HISS run on model 2 of an O vacancy with added 2 F near the a-SiO2/a-InGaZnO4 interface, 5.7 Å deep in a-SiO2, measured from interface 1 (remark: one site in one model; not checked against measurements) finished: −ΔE for the capture of 2 free F atoms, with q = 0 before and after capture = 10.80 eV, E_bind(2 F) referenced to free atoms, positive for binding, at EF = EV of a-InGaZnO4 = 6.59 eV, EB (positive = exothermic binding) from 2 atomic F, midgap EF in a-InGaZnO4 = 10.14 eV, passivation energy gain relative to 2 free F atoms (positive = bound), for the Fermi level at EC in a-InGaZnO4 = 10.80 eV
HSE06 run on oxygen vacancy with 2 incorporated fluorine atoms near the interface of amorphous Al2O3 on amorphous InGaZnO4, 1.6 Å deep in a-InGaZnO4, measured from interface 2 (remark: one site in one model; not checked against measurements) finished: −ΔE for the capture of 2 free F atoms, with q = 0 before and after capture = 8.61 eV